First-principles data

Within LAK + a Boltzmann-Landauer line model, a polycrystalline fcc Ag interconnect line with a 2 nm nonconducting liner (trench twice as deep as wide, 295 K, diffuse walls, grains as long as the conductor is wide) (remark: not checked against measurements; some of the line model's inputs missed their lab checks; the grain boundaries' resistance may not be converged; the grain boundaries' resistance may depend on the cell) is found to have a line resistance per unit length at 10 nm trench width of 1320 Ω/μm, a line resistance per unit length at 15 nm trench width of 294 Ω/μm, a line resistance per unit length at 20 nm trench width of 114 Ω/μm and a line resistance per unit length at 50 nm trench width of 8.35 Ω/μm.

a polycrystalline C11b WSi2 interconnect line with a 1 nm nonconducting liner (trench twice as deep as wide, 295 K, diffuse walls, no grain boundaries) was studied in PBEsol + a Boltzmann-Landauer line model (remark: not checked against measurements; some of the line model's inputs missed their lab checks), where its line resistance per unit length at 12 nm trench width equals 1980 Ω/μm.

a polycrystalline bcc Mo interconnect line with a 0.5 nm nonconducting liner (trench depth = 2 × width, 295 K, diffuse wall scattering, grains as long as the line is wide) was studied in LAK + a Boltzmann-Landauer line model (remark: not checked against measurements; some of the line model's inputs missed their lab checks; the grain boundaries' resistance may not be converged), where its line resistance per unit length at 8 nm trench width equals 2540 Ω/μm, its line resistance per unit length at 10 nm trench width equals 1300 Ω/μm, its line resistance per unit length at 15 nm trench width equals 411 Ω/μm, its line resistance per unit length at 20 nm trench width equals 189 Ω/μm and its line resistance per unit length at 50 nm trench width equals 19.1 Ω/μm.

Within r2SCAN + a Boltzmann-Landauer line model, a polycrystalline θ-CuAl2 interconnect line with a 1 nm nonconducting liner (trench twice as deep as wide, 295 K, diffuse walls, no grain boundaries) (remark: not checked against measurements; some of the line model's inputs missed their lab checks) is found to have a line resistance per unit length at 12 nm trench width of 478 Ω/μm.

a polycrystalline C54 TiSi2 interconnect line with a 1 nm nonconducting liner (trench depth = 2 × width, 295 K, diffuse wall scattering, grains as long as the line is wide) was studied in PBEsol + a Boltzmann-Landauer line model (remark: not checked against measurements; some of the line model's inputs missed their lab checks), where its line resistance per unit length at 8 nm trench width equals 6580 Ω/μm, its line resistance per unit length at 10 nm trench width equals 3110 Ω/μm, its line resistance per unit length at 15 nm trench width equals 880 Ω/μm, its line resistance per unit length at 20 nm trench width equals 383 Ω/μm, its line resistance per unit length at 50 nm trench width equals 35.0 Ω/μm and its line resistance per unit length at 12 nm trench width equals 1740 Ω/μm.